DFT results

rock-salt InAs (space group Fm-3m), Pt substituting for In, 1 in 16
functional: SevenNet-0 (machine-learned potential)
substitution energy: -0.42 eV

FeCo3Al2 intermetallic (space group P4/mmm), substitutional Cu on the Co site (Cu_Co) (8-fold site), 1 out of 12
functional: HSEsol
largest spin moment on one atom: 3.246 μB

Rb2LiAlF6 (rubidium lithium aluminum fluoride) (space group P-3m1), substitutional In on the Al site (In_Al), 1 out of 6
functional: sX-LDA
calculated widest gap near the Fermi level: 8.653 eV
calculated gap between filled and empty levels: 8.653 eV

TiSnNbS6 (titanium tin niobium sulfide) (space group Cm), substitutional Bi on the Sn site (Bi_Sn), doped with 25% bismuth
functional: HSE06+D3(BJ)
density of states within about 0.4 eV of the Fermi level: 0.128 states/eV per atom

Rb2LiRhBr6 (rubidium lithium rhodium bromide) (space group P-3m1)
functional: HSE12s+SOC
calculated smallest direct gap: 3.281 eV

Rh5In6 intermetallic (space group Immm), (001)-oriented surface, 13.6-Å-thick slab
functional: r²SCAN+SOC
remark: doubtful: it includes the strain energy of another functional's geometry
surface energy: 1.12 J/m²

MgFeBi2O6 (magnesium iron bismuth oxide) (space group R3), substitutional Li on the Mg site (Li_Mg), 1 out of 4
functional: LDA
density of states within about 0.4 eV of the Fermi level: 0.312 states/eV per atom
spin polarisation near the Fermi level: -94.34 %
net spin moment of the cell: 9 μB
largest spin moment on one atom: 1.860 μB

Al2InNP2 (space group I-4m2)
functional: LDA
remark: doubtful: it includes the strain energy of another functional's geometry
formation energy: -0.55 eV per atom

CuIn3 intermetallic (space group P21/m), (010)-oriented surface, 15.8-Å-thick slab
functional: r2SCAN
mean distance to the nearest neighbour: 2.738 Å
distance between the film's outermost nuclei: 15.02 Å
shortest distance between two atoms: 2.694 Å

NaBiZr2O6 (sodium bismuth zirconium oxide) (space group R3)
functional: HSE06
calculated widest gap near the Fermi level: 4.567 eV
calculated gap between filled and empty levels: 4.567 eV

C15 NbCo2 (space group Fd-3m), Mg substituting for Nb, 1 in 8
functional: PBEsol+DMFT
largest lasting moment of a d shell in the paramagnet: 0.351 μB
largest instantaneous moment of a d shell: 1.769 μB

BaIrNiZn (space group R3m), (11-20) surface, 6.4 Å film
functional: PBEsol
calculated band gap: 0.00 eV

KCr5Se8 (potassium chromium selenide) (space group C2/m), neutral Se interstitial (Se_i), 28-atom cell, μi = μi(pure element)
functional: HSE06
remark: doubtful: it includes the strain energy of another functional's geometry
formation energy: 2.06 eV

BaGaTaO5 (barium gallium tantalum oxide) (space group C2/c), substitutional F on the O site (F_O) (site 1 of 3), 1 out of 20
functional: HSE06
calculated widest gap near the Fermi level: 4.965 eV
calculated gap between filled and empty levels: 0.000 eV

Ba2GeBi2 (space group C2/m), (010) surface, 4.6 Å film
functional: PBEsol
surface energy: 0.45 J/m²

PbSn4S5 (lead tin sulfide) (space group I4)
functional: AM05
mean electron effective mass: 0.19 electron masses